First-principles data

Crystal, Space group, Case, Functional, Remark, Energy of formation [eV per atom]
NbZr3Hf2N6, "P-6m2, hexagonal", -, LDA, doubtful: it includes the strain energy of another functional's geometry, -2.0
Zr2Co2BiSb, P-4m2, 2 + 2 superlattice, vdW-DF2, -, -0.5
MoV2Te6, "C2/m, monoclinic", -, BEEF-vdW, -, -0.3
Mn3Co, P63/mmc, -, SevenNet-0 (machine-learned potential), -, -0.1
AgYSeTe, "R-3m, rhombohedral", -, r²SCAN, -, -1.3
PbGa2MgN4, "I-42m, tetragonal", -, LDA, -, -0.5
RuIrW2, "P4/mmm, tetragonal", -, LDA, -, -0.1
SnZnCu2Se3S, "Cm, monoclinic", -, rev-vdW-DF2, doubtful: it includes the strain energy of another functional's geometry, -0.4
CdHgMgS3, "Imm2, orthorhombic", -, PBEsol, -, -0.8
PtNb, "Amm2, orthorhombic", -, AM05, doubtful: it includes the strain energy of another functional's geometry, -0.5
Mg2RbCsP2, "P4mm, tetragonal", -, LDA, -, -0.8
Mg2SrSi2, "I4/mmm, tetragonal", -, vdW-DF, -, -0.4